{"formula": "LaIn2Ge", "sg": "P4/mmm", "xc": "r2SCAN", "plasma energy ħω_p [eV]": 5.89, "RMS Fermi velocity [×10⁵ m/s]": 8.51, "ρλ [×10⁻¹⁶ Ω m²]": 13.3}
{"formula": "BaPdCuSb2", "sg": "P4/nmm", "xc": "r2SCAN", "plasma energy ħω_p [eV]": 3.88, "RMS Fermi velocity [×10⁵ m/s]": 5.87, "ρλ [×10⁻¹⁶ Ω m²]": 20.5, "plasma frequency along the direction where it is lowest [eV]": 2.74, "maximum plasma frequency [eV]": 4.34, "ρ_0λ along the best axis [×10⁻¹⁶ Ω m²]": 17.0}
{"formula": "ScHf2Co9", "sg": "R-3m", "xc": "r2SCAN", "plasma energy ħω_p [eV]": 2.83, "RMS Fermi velocity [×10⁵ m/s]": 2.08, "ρλ [×10⁻¹⁶ Ω m²]": 16.6, "plasma frequency along the direction where it is lowest [eV]": 2.61, "maximum plasma frequency [eV]": 2.94, "ρ_0λ along the best axis [×10⁻¹⁶ Ω m²]": 15.4}
{"formula": "LaRhGa11", "sg": "C2/m, #12", "xc": "r2SCAN", "plasma energy ħω_p [eV]": 5.05, "RMS Fermi velocity [×10⁵ m/s]": 7.18, "ρλ [×10⁻¹⁶ Ω m²]": 15.1, "plasma frequency along the direction where it is lowest [eV]": 3.94, "maximum plasma frequency [eV]": 5.88, "ρ_0λ along the best axis [×10⁻¹⁶ Ω m²]": 11.7}